Computed values

r²SCAN with HSE06 band edges predicts that the point defect W_{i} in tetragonal PbTiO3 (space group No. 99) (optimal growth conditions for doping, W at -1.73 eV on a chemical-potential scale where the pure element is 0) (remark: a lower state may be missing; the guest may have taken a host atom's site; not checked against measurements) has an E_form at the VBM (q = +3) of -0.35 eV.

PBE0-D3(BJ)//ωB97X-D3(BJ) gives the gas-phase dissociative ionization e⁻ + ZnEt(NHtBu) → Zn(NHtBu)⁺ + C2H5 + 2 e⁻ (remark: not checked against measurements) a thermochemical onset at 0 K of 10.18 eV.

transition-state theory on r²SCAN+rVV10 gives one H2 molecule in hydrogenated amorphous silicon carbide (SiC:H) with 42% H (modelled as Si40C44H60) (at one cell's bottleneck, in a ring of 9 Si and 9 C atoms, centred 1.65 Å from the nearest atom of the undisturbed glass, closest contact H to H 1.85 Å) (remark: not checked against measurements; the glass is a bond-switching model; uncertain by an order of magnitude or more; a real film may be far more permeable) a decimal logarithm of the permeability P (mol m⁻¹ s⁻¹ Pa⁻¹) of that simulation cell in the dilute-gas limit at 25 °C of -28.2, a decimal logarithm of the permeability P (mol m⁻¹ s⁻¹ Pa⁻¹) of that simulation cell in the dilute-gas limit at 200 °C of -22.6 and a decimal logarithm of the permeability P (mol m⁻¹ s⁻¹ Pa⁻¹) of that simulation cell in the dilute-gas limit at 400 °C of -19.8.

ωB97M-V//ωB97X-D3(BJ) gives cleavage of free BCl(NH3)⁺ into B(NH3) and Cl with the charge retained on the Cl fragment (remark: not checked against measurements) a ΔE of dissociation at 0 K of 11.36 eV.

CCSD(T)//ωB97X-D3(BJ) gives the gas-phase dissociative ionization e⁻ + SiHFCl → SiHF⁺ + Cl + 2 e⁻ (remark: not checked against measurements) a thermochemical onset at 0 K of 12.81 eV.

r²SCAN+rVV10 predicts that the etch step (*O)(*Si)(*SiF)SiF + HF(g) → (*O)(*Si)SiF2 + *SiHF (HF breaking the Si-Si dimer bond; O inserted in one of its back bonds) on Si(100)(2×1) with two F atoms per dimer (one on each Si) (1.18 nm² supercell) (remark: its k-points omit Γ, so the gap may be too wide) has a position of the slab's highest filled level prior to reaction, with the vacuum level set to zero of -6.86 eV and a slab LUMO energy vs. vacuum before the reaction step of -5.20 eV.

rev-vdW-DF2 gives SiCl2N(CH3)2* → N(CH3)2* + SiCl2* on Co/Si-terminated CoSi(100) a dTS(N-Si), breaking bond of 2.83 Å, an imaginary frequency of the transition state (magnitude, rigid slab) of 228 1/cm, a net QTAIM charge on the adsorbate in the transition state of -0.56 e and a ZPE(TS) − ZPE(reactant state) of -0.05 eV.

r²SCAN+rVV10 gives the etch step *CuF + *F → CuF2(g) (the Cu is an adatom, and takes F from the terrace) on Cu(100) at a terrace loading of 1.0 F/nm² (surface unit cell of 1.01 nm²) (remark: not checked against measurements; the open-shell product is less sure) an energy of reaction with the products at infinite separation of 3.34 eV and a desorption energy of the product molecule of 3.46 eV.

r²SCAN gives an O atom (neighbours Ga at 1.87 Å (which has 3 O), Ga at 1.88 Å (4 O), In at 2.16 Å (5 O); 2.95 Å from the defect) at an O vacancy holding one H (charge 0; as H on metal; the missing O was bonded to 3 Ga; nearest metals Ga at 1.9 Å, Ga at 1.9 Å, Ga at 2.5 Å, Ga at 3.3 Å and Ga at 3.3 Å) in a-In–Ga–Zn–O with cation ratio In:Ga:Zn = 1:3:2 (remark: a learned potential made the glass; this form is never the stable one in HSE06) a s-like net spin within the atom's PAW radius of 0.009 electrons and a p contribution to the atom's net spin in its projector augmented-wave (PAW) sphere of 0.084 electrons.

HSE06 on r²SCAN+rVV10 geometries predicts that yttrium-doped wurtzite Al0.75Sc0.25N (16.7% of cation sites) ((0001) film, biaxial strain ε = +3%, one Al28Sc12Y8N48 quasirandom cell, lowest-lying unconstrained +P to −P path found, 48 f.u.) has a calculated energy band gap (at the transition state) of 3.4 eV.

GGA-PBEsol gives Zr-substituted perovskite SrTiO3 (5 Zr on Ti sites per 8 formula units) (constant-strain, single-domain values at 0 K for one stress-free quasirandom P1 structure, pseudocubic axes ordered a ≤ b ≤ c) (remark: not checked against measurements; the cell is polar, so this may be a frozen ferroelectric's response; omits the quantum motion that keeps real SrTiO3 non-polar) a large-signal permittivity along b over ±1 MV/cm of 70.0, a b-axis induced polarization at E = 1 MV/cm (stiffer bias polarity) of 6.04 μC cm⁻², a volumetric capacitive energy density at 1 MV cm⁻¹ along b, for the field sign giving the smaller induced polarization of 2.95 J/cm³, an induced polarisation along the b axis at 1 MV/cm (softer polarity) of 6.19 μC cm⁻² and a stored energy density U under an electric field of 1 MV/cm in the more polarizable sense along b of 3.03 J/cm³.

r²SCAN on r²SCAN+rVV10 geometries gives a surface Al atom (bonded to 3 N, and to Cl of the adsorbate; level with the adsorbate-free surface's top heavy atom) beside intact adsorbed MoO2Cl2 on clean AlN(10-10) slab (adsorbate coverage of 1.08 per nm²) (remark: partly dissociated, with a bond stretched by over 18%; at best metastable, as a reacted form is lower) a Bader atomic charge q(Al) in the electronic ground state of 2.41 e and a Bader charge on core-ionised Al, counting the hole's positive charge of 2.66 e.

PBE0-D3(BJ)//ωB97X-D3(BJ) gives the gas-phase dissociative electron attachment e⁻ + SH(OEt) → S(OEt) + H⁻ (remark: not checked against measurements) a thermochemical onset at 0 K of 2.55 eV.

r²SCAN+rVV10 gives In(EtCp) adsorbed on α-cristobalite SiO2(101) with 4.9 single silanols per nm² (adsorbed without dissociation, 0.61/nm²) a surface deformation energy of 0.14 eV, an adsorbate deformation energy of 0.01 eV, an interaction energy between the deformed adsorbate and the deformed surface of -0.91 eV and a non-local van der Waals contribution to the adsorption energy of -0.36 eV.

RPBE predicts that pseudomorphic Rh on the bare Ti-face of TiN(111) (remark: the same calculation in r2SCAN+rVV10 missed its lab check on wetting; the slab's magnetism may be an artefact) has an energy cost per film atom of growing monolayer 1 from strain-free bulk metal (negative when wetting is favoured) of -1.01 eV, a layer-resolved formation energy per atom, ML 2, relative to unstrained bulk metal of 0.73 eV, a layer-resolved formation energy per atom, ML 3, relative to unstrained bulk metal of 0.22 eV, a change in surface energy on adding the first monolayer, relative to the bulk metal of -2.10 J/m² and a binding energy per atom of the first monolayer relative to free atoms (positive = bound) of 6.00 eV.

LAK on r²SCAN geometries predicts that a Zn atom (bonded to 4 O; 3.09 Å from the defect) at an O vacancy holding one H (charge -1; as H on metal; the missing O was bonded to 1 In and 3 Zn; nearest metals Zn at 1.6 Å, Zn at 1.8 Å, In at 2.0 Å, Zn at 2.2 Å and Zn at 3.1 Å) in a-In–Ga–Zn–O with cation ratio In:Ga:Zn = 5:1:6 (remark: such values missed their lab check; a learned potential made the glass; it may ionize in a larger cell; metals trap two of the electrons, and in HSE06 such forms are almost never as stable as charge +1) has a QCC C_Q for Zn-67 of -17.0 MHz.

RPBE//rev-vdW-DF2 gives the reaction Al(acac)(CH3)* → Al(CH3)* + acac* on Rh(211) (acac: acetylacetonate) (remark: DFT didn't follow the whole path) a forward barrier Ea,fwd, referenced to the adsorbed reactant of 1.17 eV.

RPBE//rev-vdW-DF2 predicts that CpTiCl3* + Al(CH3)2* → CpTiCl2* + Al(CH3)2Cl* on the Al-terminated γ-TiAl(110) surface (remark: this method puts whole depositions too far uphill; may include the slab's own magnetism) has a surface reaction energy ΔE, each adsorbate in its own cell of -0.70 eV.

ωB97M-V without VV10//ωB97X-D3(BJ) gives gaseous AlH3(SMe2) (name: (dimethyl sulfide)trihydridoaluminium) (remark: not checked against measurements) a rotationally averaged electronic polarisability in the static limit of 12.1 Å³.

r²SCAN+rVV10 predicts that the reaction MoO2Cl* → MoO2* + Cl* (further dissociation; following MoO2Cl2 → MoO2Cl* + Cl*; the grafted Mo is bonded to three Ge of the surface) on bare Ge(100), with buckled dimers (p(2×2)) (1.28 nm² cell) has a ZPVE correction to the activation barrier of -0.01 eV and a zero-point correction to ΔE_rxn of 0.00 eV.

optB88-vdW//rev-vdW-DF2 gives the reaction N2H4* + Br* → NH2NH* + HBr* on Mo(111) (remark: not checked against measurements) a surface reaction energy ΔE, each adsorbate in its own cell of 1.34 eV.

r²SCAN ΔSCF gives an O atom (neighbours Zn at 1.88 Å (which has 3 O), Zn at 2.11 Å (4 O), In at 2.15 Å (6 O), In at 2.21 Å (6 O); 2.75 Å from the defect) at an O vacancy holding one H (charge +1; as H on metal; the missing O was bonded to 1 Ga and 2 Zn; nearest metals Zn at 1.9 Å, Ga at 1.9 Å, Zn at 2.3 Å, Zn at 3.5 Å and In at 3.6 Å) in a-In–Ga–Zn–O with cation ratio In:Ga:Zn = 1:1:4 (remark: not checked against measurements; a learned potential made the glass; without the cell's charged background, about 0.2 eV higher per unit of positive charge) an O 1s core-level binding energy shift relative to the O average in the defect-free film of 0.42 eV.

r²SCAN+rVV10 predicts that Ca-substituted wurtzite GaN, 12.5% on cation sites, with 4.17% of N sites vacant to compensate (stress-free, one Ga42Ca6N46 SQS, homogeneous ferroelectric reversal along the path through the layered-hexagonal nonpolar reference) (remark: not checked against measurements) has an energy barrier for polarization reversal of 335.2 meV per formula unit, an energy difference between the reversed and initial states at fixed dopant positions of -6.5 meV per formula unit and a switched charge density along c divided by two (Ps) of 112.8 μC cm⁻².

HSE06 on r²SCAN geometries predicts that an In atom (bonded to 6 O at 2.11 to 2.49 Å) in amorphous In-Ga oxide (In:Ga = 2:1) (defect-free, quenched sample 1) (remark: such values missed their lab check, which had only other elements; a learned potential made the glass; the sign means little, as η is near 1) has a ¹¹⁵In NQCC (C_Q) of -202 MHz.

RPBE//rev-vdW-DF2 predicts that the reaction SiCl2OH* → SiCl2* + OH* on Mo/Si-terminated tetragonal MoSi2(110) (remark: not checked against measurements) has a surface reaction energy ΔE, each adsorbate in its own cell of 0.35 eV.

LAK on r²SCAN geometries predicts that an O atom (bonded to 1 In, 1 Ga and 1 Zn; 3.05 Å from the defect) at interstitial H (charge -1; as H on metal; nearest metals Zn at 1.5 Å, Ga at 2.1 Å, In at 2.6 Å, In at 3.2 Å and Ga at 3.5 Å) in a-In–Ga–Zn–O with cation ratio In:Ga:Zn = 2:1:1 (remark: such values missed their lab check; a learned potential made the glass; usually not the lowest form at this charge) has a NQCC C_Q for ¹⁷O of 3.61 MHz.

PBEsol ΔSCF on r²SCAN+rVV10 geometries gives an S atom (bonded to H and C, and to 2 W of the surface) of intact adsorbed PhSH on bare W(110) (coverage 0.88 per nm²) (remark: not checked against measurements; at best metastable, as a reacted form is lower) a core-level S 2p3/2 binding-energy shift (relative to S bonded to H and C in gaseous PhSH, after adding the adsorbate-free surface's work function) of -0.32 eV.

RPBE predicts that a single Cu adatom on the Ru(0001) surface whose outermost layer is one-quarter Si (remark: the same calculation in r2SCAN+rVV10 missed its lab check on metal adatoms; the added element's arrangement is assumed) has an Eb of the adatom relative to the free atom (negative = bound) of -2.607 eV.

CCSD(T)//ωB97X-D3(BJ) predicts that the gas-phase dissociation Ru(MeCp) → Ru + MeCp (remark: not checked against measurements; some of this molecule's thresholds have a large triples correction; an atom's spin-orbit lowering may be too small) has a bond dissociation energy D_0 of 3.40 eV.

rev-vdW-DF2 predicts that Ti(N(CH3)2)Cp adsorbed on Al-terminated Al3Ti(110) has a shortest adsorbate-surface Ti-Ti bond length of 2.82 Å, a shortest Ti-Al distance (adsorbate Ti, surface Al) of 2.84 Å, a shortest N-Al distance (adsorbate N, surface Al) of 1.98 Å, a d_Ti–N of the adsorbed species of 2.16 Å, a d_C–N of the adsorbed species of 1.47 Å and a maximum Ti-C bond length within the adsorbate of 2.44 Å.

HISS gives nitrogen on oxygen's site with extra fluorine near the interface of amorphous SiO2 on amorphous InGaZnO4, model 2 (d_int = 6.4 Å (in a-InGaZnO4, from interface #1)) (remark: one site in one model; includes a wider rearrangement of the stack; an unsure charge correction; a nearby site is lower; a lower state of another sort isn't counted; not checked against measurements) a binding energy Eb referenced to an isolated F atom, positive for a bound state, with the defect charge unchanged at +4 of 2.04 eV and a fluorine binding energy (positive when bound, relative to the free atom) for EF at the top of the valence band of amorphous InGaZnO4 of 2.04 eV.

r²SCAN+rVV10 predicts that chromium-doped wurtzite AlN (16.7% of cation sites) (fully relaxed, single Al40Cr8N48 SQS) (remark: the same calculation in HSE06 missed its lab check) has a calculated energy band gap (counting any defect levels) of 0.3 eV.